Computed values

When coesite (silica) is calculated with an optimally tuned hybrid (PBE-based), the offset of the lowest direct gap above the band gap, calculated with the optimally tuned hybrid is 0.20 eV, the tuned fraction of short-range exact exchange is 39.5 % and the Wannier spread Ω of the orbital used for tuning is 1.36 Å². When BaO (Amm2) is calculated with an optimally tuned hybrid (PBE-based, with a spin-orbit correction), the offset of the lowest direct gap above the band gap, calculated with the optimally tuned hybrid is 0.24 eV.